formula  symmetry  case  method  remark  density of states within about 0.4 eV of the Fermi level [states/eV per atom]
WSnS2Te2  Cm, monoclinic  As on the Te site (9-fold site), 1 in 12  HSE06  doubtful: the cells may differ in a second way, such as a distortion that only some of them made, so their differences needn't come from the stated change  0.236
Ru3Pt2NiAl2  P4/mmm, tetragonal  -  r2SCAN  -  0.891